r2SCAN+rVV10 run on C11H15N3O7 (space group P-1, no. 2) finished: average Bader volume of C = 8.5 Å3, average Bader volume of H = 5.5 Å3, average Bader volume of O = 17.0 Å3, average Bader volume of N = 8.1 Å3
r2SCAN+rVV10 run on Cs2ThBr4Cl2 (space group C2/m, no. 12) finished: E_f = -2.23 eV per atom
r²SCAN run on CrTiVSe4 (space group Cm, no. 8) finished: slope of Eg versus pressure = 6.6 meV/GPa, calculated change in band gap per unit volumetric strain = -0.43 eV, calculated volume deformation potential of the minimum direct band gap = 0.01 eV, fractional change in magnetic moment per fractional change in volume = 0.56, bulk modulus = 64.6 GPa
r²SCAN run on Ag6CdF12 (space group R-3, no. 148) finished: on-site magnetic moment m_Ag = 0.41 μB